DFT results

gas-phase dissociation GaMe(nPr) → Ga(nPr) + CH3 | CCSD(T)//ωB97X-D3(BJ) (remark: not checked against measurements) | bond dissociation energy D_0 1.43 eV
the gas-phase dissociation WF6(NHMe2) → WF6 + HNMe2 | r2SCAN-D4//ωB97X-D3(BJ) (remark: not checked against measurements) | bond dissociation energy D_0 0.68 eV